When the gas-phase dissociative electron attachment e⁻ + Ti(CF3)(OMe)3 → Ti(CF3)(OMe)2 + OCH3⁻ is calculated with B2GP-PLYP-D3(BJ)//ωB97X-D3(BJ) (remark: not checked against measurements), the thermochemical threshold energy at 0 K is 2.82 eV.
When Fe_6 on single-layer WSe2 (lowest form found, unreacted with the surface) is calculated with HSE06+D3(BJ)//r2SCAN+rVV10 (remark: the same calculation in r2SCAN+rVV10 missed its lab check; a much lower form may have been missed), the binding energy per atom against isolated adatoms (positive if bound) is 1.38 eV and the binding energy per atom against free atoms (positive if bound) is 1.87 eV.
When the reaction Mo(CO)5* + H2 → Mo(CO)4(H2)* + CO on amorphous Si3N4 with 4.3 NH2 and 4.3 NH per nm², carrying the product of Mo(CO)6 → Mo(CO)5* + CO (1.16 nm² cell, gas at 10 Pa) is calculated with transition-state theory on optB88-vdW//r2SCAN+rVV10 (remark: not checked against measurements; its edge-sharing tetrahedra may be unusually reactive; one patch of a glass that a learned potential made; the ligand could probably leave far faster unaided; the slab has a lower form), the log10 of the net rate per site in s⁻¹, ignoring competing reactions (150 °C) is -10.2, the log10 of the net rate per site in s⁻¹, ignoring competing reactions (250 °C) is -7.1, the log10 of the net rate per site in s⁻¹, ignoring competing reactions (350 °C) is -5.0 and the log10 of the net rate per site in s⁻¹, ignoring competing reactions (450 °C) is -3.5.
We ran r2SCAN ΔSCF on an O atom (neighbours Ga at 1.85 Å (which has 4 O), Ga at 1.87 Å (4 O), Zn at 1.96 Å (4 O)) in underdense amorphous InGaZnO4 of density 5.53 g/cm³ (defect-free, quenched sample 4) (remark: not checked against measurements; a learned potential made the glass) and found that its core-level O 1s binding-energy shift (relative to its element's mean in the defect-free film) is 0.63 eV.
We ran harmonic transition-state theory on r2SCAN+rVV10//rev-vdW-DF2 on the reaction N2H4* → NH2NH* + H* on Mo(110) precovered with 1.7 (CH3)3CN per nm² (1.75 nm² cell) (remark: the same calculation in rev-vdW-DF2 missed its lab check on clean surfaces' barriers; any barrier to entering the layer is left out) and found that its log10 of the reaction probability per collision from the gas (300 °C, if the layer doesn't block it) is 0.0.
We ran B2GP-PLYP-D3(BJ)//ωB97X-D3(BJ) on gaseous Ru(NMe2)2⁻ (quartet, anion of: bis(dimethylamido)ruthenium) (remark: a ground state's spin is unsure) and found that its electronic energy of the doublet relative to the quartet is -0.06 eV.
We ran PBEsol ΔSCF on r2SCAN+rVV10 geometries on a Ni atom (bonded to 2 O and 2 N) of gaseous bis(1-dimethylamino-2-methyl-2-propoxo)nickel (Ni(dmamp)2) (isolated molecule) (remark: its lab check passed, but lacked some of these elements; its calibration, in a metal, may not carry over; functionals disagree widely; less sure for a transition metal in a compound) and found that its core-level Ni 2p3/2 binding energy (from the vacuum level, calibrated to one measured line) is 858.65 eV.
We ran DFT (PBEsol) on a rhodium-on-ruthenium substitution in B2 RuAl (remark: not checked against measurements) and found that its relaxation volume is -0.2 Å³, its slope of the formation energy with tensile biaxial strain in the (001) plane is 3 meV/% and its slope of the formation energy with tensile strain under uniaxial stress along [100] is 1 meV/%.
When one As atom in Rh(111) (substitutional site, top surface layer) is calculated with RPBE on rescaled rev-vdW-DF2 geometries (remark: the same calculation in rev-vdW-DF2 missed its lab check on pure metals), the substitution energy (As taken from gaseous AsH3 minus 3/2 H2, Rh returned to solid Rh) is -1.68 eV and the segregation energy (from the like site 4.3 Å deep, negative if this site is favored) is -1.35 eV.
We ran LAK on r2SCAN geometries on the 12 Ga atoms in In-Ga-Zn oxide (amorphous, 3:1:2 metal atomic ratio) (defect-free, quenched sample 4) (remark: such values missed their lab check; a learned potential made the glass) and found that its mean size of the quadrupole coupling C_Q of ⁷¹Ga (over all) is 16.4 MHz, its mean size of the quadrupole coupling C_Q of ⁷¹Ga (over the 9 bonded to 4 O) is 15.5 MHz and its mean size of the quadrupole coupling C_Q of ⁷¹Ga (over the 3 bonded to 5 O) is 19.4 MHz.
When gaseous CBr⁺ (singlet, cation of: bromomethylidyne radical) is calculated with ωB97X-D3(BJ), the zero-point energy is 0.064 eV and the harmonic wavenumber is 1027 cm-1.
We ran r2SCAN+rVV10 on polar Pca2₁ Hf0.5Zr0.5O2 containing Gd on 6.25% of cation sites together with compensating O-site vacancies on 1.56% of O sites ((111) film at +1% biaxial strain, one quasi-random Hf15Zr15Gd2O63 cell, uniform polarization reversal through the tetragonal structure) (remark: the tetragonal structure is distorted) and found that its mean travel of the anions relative to the cations is 0.518 Å and its effective charge of an anion over its travel is -1.95 e.